Computed values

Q: What does rev-vdW-DF2 give for solid Rh2(C11H19N2)4 (C11H19N2 has SMILES CC(C)(C)c1cc(C(C)(C)C)[n-]n1) (molecular crystal, space group C2/c, 2 formula units per primitive cell)?
A: The mean Rh-N bond length is 2.059 Å, the mean bridged Rh-Rh distance is 2.315 Å, the shortest intermolecular H···H distance is 2.14 Å, the shortest non-bonded C...H distance between molecules is 2.88 Å and the shortest intermolecular C···C distance is 3.52 Å.